AlCuLu (101̄0) surface (space group P6̄2m), 18.1 Å film; PET-MAD-S 1.6 (machine-learned potential); specific surface energy: 1.7 J m⁻²
Hf2Zr2Zn2In5 (space group Pm); DFT-r2SCAN; S-wave velocity of the polycrystalline material: 2.540 km/s; Debye temperature from elastic wave velocities: 306.4 K
Cu2TeBr6 (space group R-3), sheet, 2 layers; HSE06+D3; calculated VBM–CBM gap: 2.5 eV
Br₂CaClIn (space group Cmcm); r2SCAN+SOC; harmonic mean of the directional hole effective masses: 1.397 m₀
beta′-MoO₃, rhenium-on-molybdenum substitution (Re_Mo) (site 2 of 2), 1 in 8; DFT-r2SCAN (remark: doubtful); b lattice parameter: 7.391 angstrom; lattice parameter c: 10.80 angstrom
B₄Co₂Ta (100) surface (space group Immm), 7.6 Å film; optB86b-vdW; density of electronic states g(E) within roughly 0.2 eV on either side of the Fermi level: 0.511 states/eV per atom
Al2AsSb (space group Pmm2), neutral H interstitial, 48-atom cell, from the pure elements; r2SCAN+SOC (remark: doubtful: it includes the strain energy of another functional's geometry); E_form: 1.4 eV
HfTaMn2 (space group P4/mmm); DFT-r2SCAN; density of electronic states g(E) within roughly 0.2 eV on either side of the Fermi level: 0.588 states/eV per atom; average vF: 4.634 10⁵ m/s; spin polarization ratio near the Fermi energy: -50.81 %; maximum local spin moment: 0.477 Bohr magnetons
LaPd2Ga (space group R-3m), (11-20) surface, 4.4 Å film; rev-vdW-DF2; density of electronic states g(E) within roughly 0.2 eV on either side of the Fermi level: 0.433 states/eV per atom
VCr2Mn (space group F-43m); SevenNet-l3i5 (machine-learned potential); longitudinal acoustic velocity (polycrystalline average): 6.790 km/s; S-wave velocity of the polycrystalline material: 2.842 km/s; Debye temperature from elastic wave velocities: 421.3 K
Ge₇Sn₅ (space group P4̄m2), antimony-on-germanium substitution (Sb_Ge) (site 4 of 4), 1 in 14; r2SCAN+SOC; density of electronic states g(E) within roughly 0.4 eV on either side of the Fermi level: 0.212 states/eV per atom
Al₄CoNiPt₄Ti₂ (space group Cm); DFT-PBEsol; average volume per atom: 14 Å3/atom